First-principles data

When In3GaSb4 (space group P-43m) is calculated with PET-OMat-S (machine-learned potential), the energy of formation is -0.11 eV per atom.

We ran r2SCAN on Pb2ZrTiO4S2 (space group I4mm) (remark: doubtful: it includes the strain energy of another functional's geometry) and found that its energy of formation is -2.21 eV per atom.